DFT results

r2SCAN shifted to the HSE06 gap predicts that Sr2Bi2O2Se3 [C2/m] has a theoretical onset above band gap of 0.13 eV, an onset of direct absorption at 10 per μm of 2.52 eV, a direct absorption at 589 nm of 2.6 per μm and an efficiency of an ideal solar cell 0.5 μm thick by direct absorption of 23.7 %.